First-principles data

formula  case  theory  remark  result
complexation reaction [WO4]²⁻ + C4H6O6 = [WO2(C4H3O6)(OH)(H2O)]²⁻ in water  ligand, in any protonation state: L-tartrate  ωB97M-V/SMD//B3LYP-D4 with 12 explicit outer waters plus a DLPNO-CCSD(T) correction found without them  not checked against measurements, and ωB97M-V/SMD's mean absolute error on binding constants is 1.8 log units  log10 of the equilibrium constant at 25 °C 7.8
substitution step from [CrO3(OH)]⁻ to [CrO2(O2)(OH)]⁻ in water (H2O2 consumed, H2O released)  ligand, in any protonation state: peroxide  r2SCAN-D4/SMD//B3LYP-D4 with no outer waters  not checked against measurements, and ωB97M-V/SMD's mean absolute error on binding constants is 8.1 log units  log10 of the equilibrium constant at 25 °C 3.5
complex formation in water (C3H4O4 + [Sn(OH)6]²⁻ → [Sn(C3H2O4)(OH)4]²⁻ + 2 H2O)  ligand, in any protonation state: malonate  r2SCAN-D4/SMD//B3LYP-D4 with 12 explicit outer waters  not checked against measurements, and ωB97M-V/SMD's mean absolute error on binding constants is 1.8 log units  log10 of the equilibrium constant at 25 °C 9.3
the aqueous equilibrium [TiO(H2O)5]²⁺ + C2H5NO2 ⇌ [TiO(C2H5NO2)(H2O)4]²⁺ + H2O  ligand, in any protonation state: glycinate  DLPNO-CCSD(T)/CBS//B3LYP-D4 plus ωB97M-V/SMD solvation with no outer waters  not checked against measurements, and ωB97M-V/SMD's mean absolute error on binding constants is 8.1 log units  log10 of the equilibrium constant at 25 °C 3.9
reaction of [Ti(OH)4(H2O)2] with C4H7NO4 in water to give [Ti(C4H6NO4)(OH)3(H2O)] and 2 H2O  ligand, in any protonation state: L-aspartate  LC-ωPBE-D3(BJ)/SMD//B3LYP-D4 with no outer waters  not checked against measurements, and ωB97M-V/SMD's mean absolute error on binding constants is 8.1 log units  log10 of the equilibrium constant at 25 °C 7.6
the aqueous equilibrium [Zr(OH)4(H2O)2] + C2H5NO2 ⇌ [Zr(C2H4NO2)(OH)3(H2O)] + 2 H2O  ligand, in any protonation state: glycinate  DLPNO-CCSD(T)/CBS//B3LYP-D4 plus ωB97M-V/SMD solvation with no outer waters  not checked against measurements, and ωB97M-V/SMD's mean absolute error on binding constants is 8.1 log units  log10 of the equilibrium constant at 25 °C 7.4
reaction of [Hf(OH)2(H2O)6]²⁺ with NH3 in water to give [Hf(NH3)(OH)2(H2O)5]²⁺ and H2O  -  PBE0-D3(BJ)/SMD//B3LYP-D4 with 12 explicit outer waters  not checked against measurements, and ωB97M-V/SMD's mean absolute error on binding constants is 1.8 log units  log10 of the equilibrium constant at 25 °C 4.0
reaction of [Ti(OH)4(H2O)2] with C7H5NO4 in water to give [TiO(C7H3NO4)(H2O)3] and 2 H2O  ligand, in any protonation state: dipicolinate  ωB97M-V/SMD//B3LYP-D4 with no outer waters  not checked against measurements, and ωB97M-V/SMD's mean absolute error on binding constants is 8.1 log units  log10 of the equilibrium constant at 25 °C 15.4; standard Gibbs energy of reaction at 25 °C -88.1 kJ/mol
conversion of [WO2F(OH)(H2O)2] to [WO2F2(H2O)2] in water with uptake of HF and release of H2O  -  ωB97M-V/SMD//B3LYP-D4 with no outer waters  not checked against measurements, and ωB97M-V/SMD's mean absolute error on binding constants is 8.1 log units  log10 of the equilibrium constant at 25 °C 5.4; standard Gibbs energy of reaction at 25 °C -30.8 kJ/mol
conversion of [TaO(OH)3(H2O)2] to [TaO(C4H5O4)(OH)2(H2O)2] in water with uptake of C4H6O4 and release of H2O  ligand, in any protonation state: succinate  LC-ωPBE-D3(BJ)/SMD//B3LYP-D4 with no outer waters  not checked against measurements, and ωB97M-V/SMD's mean absolute error on binding constants is 8.1 log units  log10 of the equilibrium constant at 25 °C 4.2
ligand exchange [TaO(OH)4(H2O)]⁻ + H⁺ + Cl⁻ → [TaOCl(OH)3(H2O)]⁻ + H2O in water  -  ωB97M-V/C-PCM//B3LYP-D4 with no outer waters and a literature proton hydration energy  not checked against measurements, and ωB97M-V/SMD's mean absolute error on binding constants is 8.1 log units  log10 of the equilibrium constant at 25 °C 7.1
the aqueous equilibrium [MoO3(OH)]⁻ + C2H4O2 ⇌ [MoO3(C2H3O2)(H2O)]⁻  ligand, in any protonation state: acetate  PBE0-D3(BJ)/SMD//B3LYP-D4 with 12 explicit outer waters  not checked against measurements, and ωB97M-V/SMD's mean absolute error on binding constants is 1.8 log units  log10 of the equilibrium constant at 25 °C -4.3
the aqueous equilibrium [MoF6(OH)]⁻ + HF ⇌ [MoF7]⁻ + H2O  -  ωB97M-V/SMD//B3LYP-D4 with no outer waters  not checked against measurements, and ωB97M-V/SMD's mean absolute error on binding constants is 8.1 log units  log10 of the equilibrium constant at 25 °C 0.6; standard Gibbs energy of reaction at 25 °C -3.7 kJ/mol
the aqueous equilibrium [Ge(OH)4] + C2H4O3 ⇌ [Ge(C2H2O3)(OH)2(H2O)] + H2O  ligand, in any protonation state: glycolate  ωB97M-V/SMD//B3LYP-D4 with no outer waters  not checked against measurements, and ωB97M-V/SMD's mean absolute error on binding constants is 8.1 log units  log10 of the equilibrium constant at 25 °C -0.7; standard Gibbs energy of reaction at 25 °C 4.1 kJ/mol
complexation reaction [MoO4]²⁻ + C2H4O2 = [MoO3(C2H3O2)(OH)]²⁻ in water  ligand, in any protonation state: acetate  PBE0-D3(BJ)/SMD//B3LYP-D4 with 12 explicit outer waters  not checked against measurements, and ωB97M-V/SMD's mean absolute error on binding constants is 1.8 log units; a species often fell apart among outer waters  log10 of the equilibrium constant at 25 °C -3.8
the aqueous equilibrium [Ta(C6H4O2)(OH)3(H2O)] + C6H6O2 ⇌ [Ta(C6H4O2)2(OH)(H2O)2] + H2O  ligand, in any protonation state: catecholate  PBE0-D3(BJ)/SMD//B3LYP-D4 with 12 explicit outer waters  not checked against measurements, and ωB97M-V/SMD's mean absolute error on binding constants is 1.8 log units  log10 of the equilibrium constant at 25 °C 2.4
substitution step from [Sb(OH)4]⁻ to [Sb(C2H4NO2)(OH)3]⁻ in water (C2H5NO2 consumed, H2O released)  ligand, in any protonation state: glycinate  ωB97M-V/C-PCM//B3LYP-D4 with no outer waters  not checked against measurements, and ωB97M-V/SMD's mean absolute error on binding constants is 8.1 log units  log10 of the equilibrium constant at 25 °C 5.7
aqueous equilibrium [TaO(OH)4(H2O)]⁻ + C2H2O4 ⇌ [Ta(C2O4)(OH)4]⁻ + 2 H2O  ligand, in any protonation state: oxalate  PBE0-D3(BJ)/SMD//B3LYP-D4 with no outer waters  not checked against measurements, and ωB97M-V/SMD's mean absolute error on binding constants is 8.1 log units  log10 of the equilibrium constant at 25 °C 18.8
reaction of [TaO(OH)3(H2O)2] with C5H8O2 in water to give [Ta(C5H7O2)(OH)4] and 2 H2O  ligand, in any protonation state: acetylacetonate  LC-ωPBE-D3(BJ)/SMD//B3LYP-D4 with no outer waters  not checked against measurements, and ωB97M-V/SMD's mean absolute error on binding constants is 8.1 log units  log10 of the equilibrium constant at 25 °C 7.5
the aqueous equilibrium [B(OH)4]⁻ + H2O2 ⇌ [B(HO2)(OH)3]⁻ + H2O  ligand, in any protonation state: peroxide  r2SCAN-D4/SMD//B3LYP-D4 with 12 explicit outer waters  not checked against measurements, and ωB97M-V/SMD's mean absolute error on binding constants is 1.8 log units  log10 of the equilibrium constant at 25 °C 0.2
TaO(OH)3(H2O)2(aq) + H⁺ + HCO3⁻ = Ta(HCO3)(OH)4(H2O)(aq) + H2O  ligand, in any protonation state: carbonate  r2SCAN-D4/SMD//B3LYP-D4 with no outer waters and a literature proton hydration energy  not checked against measurements, and ωB97M-V/SMD's mean absolute error on binding constants is 8.1 log units  log10 of the equilibrium constant at 25 °C 8.8
aqueous complexation of [MoO(OH)3(H2O)] by HF to produce [MoOF(OH)2(H2O)2]  -  PBE0-D3(BJ)/SMD//B3LYP-D4 with no outer waters  not checked against measurements, and ωB97M-V/SMD's mean absolute error on binding constants is 8.1 log units  log10 of the equilibrium constant at 25 °C 4.8
aqueous equilibrium [MoOF5]⁻ + HF ⇌ [MoF6(OH)]⁻  -  PBE0-D3(BJ)/SMD//B3LYP-D4 with no outer waters  not checked against measurements, and ωB97M-V/SMD's mean absolute error on binding constants is 8.1 log units  log10 of the equilibrium constant at 25 °C -19.5
aqueous equilibrium [CrO3F]⁻ + HF ⇌ [CrO2F2(OH)]⁻  -  LC-ωPBE-D3(BJ)/SMD//B3LYP-D4 with no outer waters  not checked against measurements, and ωB97M-V/SMD's mean absolute error on binding constants is 8.1 log units  log10 of the equilibrium constant at 25 °C -11.8